DFT results

At the r2SCAN+rVV10 level, the reaction Si-O + H2O → Si-OH + H-O of one molecule with one Si-O bond in a-Y2Si2O7 (at one 1.62 Å bond picked for a low transition state, with the attacked Si bonded to 4 O, and the leaving O to 1 Si and 2 Y at angles of 94° and 126° to the bond) (remark: not checked against measurements; a learned potential made the glass; other bonds change too; the search is unsure in glasses with a metal) shows an encounter complex energy relative to the infinitely separated molecule and glass of -1.13 eV.